{"formula": "YBi2OsO7", "sg": "Amm2", "xc": "HSE06", "theoretical bandgap [eV]": 1.76}
{"formula": "VCo", "sg": "Pm-3m", "case": "(111) surface", "xc": "r2SCAN+rVV10", "E_vac − EF [eV]": 3.70}
{"formula": "Mn6Ni5Cu25", "sg": "P4/mmm", "xc": "r2SCAN", "magnetic moment [μ_B/atom]": 0.00}
{"formula": "CoAlB", "sg": "C2/m", "xc": "r2SCAN", "magnetic moment [μ_B/atom]": 0.12}
{"formula": "ZrFe5Ge", "sg": "P6_3/mmc", "xc": "r2SCAN", "magnetic moment [μ_B/atom]": 1.78}
{"formula": "TaMoO", "sg": "P-1", "xc": "r2SCAN", "average volume per atom [Å^3/atom]": 13.9}
{"formula": "Sc2Ti2N3", "sg": "C2/m", "xc": "r2SCAN", "average volume per atom [Å^3/atom]": 12.0}
{"formula": "CaNiO2", "sg": "Fd-3m", "xc": "r2SCAN+U", "average volume per atom [Å^3/atom]": 11.2}
{"formula": "CuPdTe3", "sg": "R-3m", "case": "NM calculation", "xc": "r2SCAN+rVV10", "E_form [eV per atom]": -0.22}
{"formula": "Ni3CrTh8Si2O14", "sg": "Amm2", "xc": "r2SCAN", "rigidity modulus [GPa]": 89, "modulus of elasticity in tension [GPa]": 229}
{"formula": "(NO2)Zr6(SO4)5F15", "sg": "P1", "case": "start: HSE06", "xc": "G0W0 from HSE06", "lowest direct HSE06+G0W0 bandgap [eV]": 6.82, "G0W0 offset of the lowest direct gap above the band gap (HSE06 starting point) [eV]": 0.01}
{"formula": "β-niobium subnitride", "xc": "r2SCAN", "average volume per atom [Å^3/atom]": 13.5}